DFT results

Within DFT (LDA), a nanosheet of Al5InTe3Se3 (+4% in-plane biaxial strain) is found to have an electron effective mass of 0.20 m0.

AlP (Pa-3) was studied in DFT-PBEsol, where its electron effective mass equals 0.21 m0.